Simulation summary

r2SCAN meta-GGA gives a B interstitial in V2AlC (#194) (most stable position, B coordination: 3 Al + 3 V) a shortest B-Al distance of 2.05 Å, a shortest B-V distance of 2.41 Å and a distance of B from the nearest ideal Al site of 1.69 Å.